{"compound": "FeLiP", "space_group": "P4/nmm", "system": "neutral interstitial oxygen (Oᵢ), 24 atoms per supercell", "method": "DFT (PBE)", "maximum atomic displacement in the host lattice [Å]": 0.937}